Computed values

β-Si3N4 [P63/m], Al substituting for Si, 1 in 12 by DFT-PBE (remark: doubtful: the moment doesn't fit the electron count, so bands are partly filled on this k-mesh) => cell spin magnetic moment 0.778 μB, largest atomic spin magnetic moment 0.131 μB
MoWS₂Te₂ [P6̄m2, No. 187], As dopant on a S site (As_S), on 1 of 8 sublattice sites by rev-vdW-DF2 (remark: doubtful) => cell spin magnetic moment 0.198 μB, largest atomic spin magnetic moment 0.021 μB
ScTlS₂ [P6₃/mmc, No. 194], Sn dopant on a Sc site (Sn_Sc), +1% biaxial strain in the (0001) plane, 1/8 doping by DFT-PBEsol (remark: doubtful: the moment doesn't fit the electron count, so bands are partly filled on this k-mesh) => cell spin magnetic moment 0.576 μB, largest atomic spin magnetic moment 0.092 μB
Ti₂SrBaO₆ [Pmm2, No. 25], F dopant on an O site (F_O) (site 2 of 4), doped with 16.7% fluorine by DFT-PBE (remark: doubtful: the moment doesn't fit the electron count, so bands are partly filled on this k-mesh) => cell spin magnetic moment 0.516 μB, largest atomic spin magnetic moment 0.297 μB
Sc3In2N5 [R-3m], neutral Sc vacancy (site 1 of 2), 30-atom cell by DFT (LDA) (remark: doubtful: the moment doesn't fit the electron count, so bands are partly filled on this k-mesh) => cell spin magnetic moment 2.074 μB, largest atomic spin magnetic moment 0.305 μB
AlScO₃ [R3, No. 146], Zr dopant on a Sc site (Zr_Sc) (site 2 of 2), on 1 of 8 sublattice sites by DFT (r2SCAN) => cell spin magnetic moment 1 μB, largest atomic spin magnetic moment 0.382 μB
MgZn3O4 [Cm], Mn substituting for Zn (site 3 of 3), 1 in 18 by DFT-PBEsol => cell spin magnetic moment 4.987 μB, largest atomic spin magnetic moment 3.785 μB
Zn₂CdMg₃O₆ [P3m1, No. 156], neutral vacancy on the Mg sublattice (V_Mg) (site 2 of 3), 36-site supercell by DFT (r2SCAN) => cell spin magnetic moment 1.997 μB, largest atomic spin magnetic moment 0.415 μB
Al₂GaPAs₂ [P3m1, No. 156], neutral vacancy on the Ga sublattice (V_Ga), 24-site supercell by DFT-PBEsol (remark: doubtful: the moment doesn't fit the electron count, so bands are partly filled on this k-mesh) => cell spin magnetic moment 0.536 μB, largest atomic spin magnetic moment 0.115 μB
La2Y3LuO9 [Cm], neutral Y vacancy (site 2 of 3), 30-atom cell by DFT-PBEsol => cell spin magnetic moment 3 μB, largest atomic spin magnetic moment 0.627 μB
Zn₃Mg₃S₅Se [P3m1, No. 156], Ga dopant on a Zn site (Ga_Zn) (site 1 of 3), on 1 of 12 sublattice sites by RPBE (remark: doubtful: the moment doesn't fit the electron count, so bands are partly filled on this k-mesh) => cell spin magnetic moment 0.750 μB, largest atomic spin magnetic moment 0.210 μB
C15 Co₂Ta [Fd3̄m, No. 227], Zn dopant on a Co site (Zn_Co), on 1 of 16 sublattice sites by SCAN (remark: doubtful) => cell spin magnetic moment 21.31 μB
ordered GaTe₀.₇₅S₀.₂₅ [P3m1, No. 156], As dopant on a Te site (As_Te) (site 3 of 3), doped with 16.7% arsenic by optB86b-vdW (remark: doubtful) => cell spin magnetic moment 0.000 μB, largest atomic spin magnetic moment 0.000 μB
ThNa₂F₆ [P6̄2m, No. 189], neutral Th-on-Na antisite defect (Th_Na), 27-site supercell by DFT-PBEsol => cell spin magnetic moment 3 μB, largest atomic spin magnetic moment 0.499 μB
spinel CdCr2Se4 [Fd-3m], neutral Cr vacancy, 28-atom cell by DFT (r2SCAN) => cell spin magnetic moment 18 μB, largest atomic spin magnetic moment 3.167 μB
Sc3AlN4 [C2/m], neutral Al vacancy, 32-atom cell by WC (remark: doubtful: the moment doesn't fit the electron count, so bands are partly filled on this k-mesh) => cell spin magnetic moment 1.348 μB, largest atomic spin magnetic moment 0.169 μB
NbV3O8 [Cmmm], neutral O vacancy (site 3 of 3), 24-atom cell by HSEsol => cell spin magnetic moment 10 μB, largest atomic spin magnetic moment 1.400 μB
GaAlIn₂O₆ [R3, No. 146], Pb dopant on an Al site (Pb_Al), on 1 of 4 sublattice sites by RPBE (remark: doubtful) => cell spin magnetic moment 0.481 μB, largest atomic spin magnetic moment 0.108 μB
SrTiGeO5 [P21/c], V substituting for Ge, 1 in 4 by DFT (r2SCAN) => cell spin magnetic moment 1 μB, largest atomic spin magnetic moment 0.557 μB
rhombohedral BaTiO3 [R3m], N substituting for O, 16.7% N by DFT-PBEsol => cell spin magnetic moment 1 μB, largest atomic spin magnetic moment 0.611 μB
Al₃BSb₂As₂ [Pmm2, No. 25], Si dopant on a B site (Si_B), on 1 of 4 sublattice sites by DFT-PBE (remark: doubtful) => cell spin magnetic moment 0.260 μB, largest atomic spin magnetic moment 0.039 μB
Mo2S2SeTe, Fe substituting for Mo (next to 3 S, 2 Se and 1 Te) in a sheet, 25% Fe by hybrid DFT (HSE06) => cell spin magnetic moment 2 μB, largest atomic spin magnetic moment 3.041 μB
rhombohedral BiFeO3 [R3c], neutral Fe-on-Bi antisite, 30-atom cell by PBE+rVV10L+U => cell spin magnetic moment 5 μB, largest atomic spin magnetic moment 4.299 μB
BiSb₃Te₆ [Cm, No. 8], neutral vacancy on the Sb sublattice (V_Sb) (site 2 of 3), 30-site supercell by PBE+D3(BJ) (remark: doubtful) => cell spin magnetic moment 0.343 μB, largest atomic spin magnetic moment 0.025 μB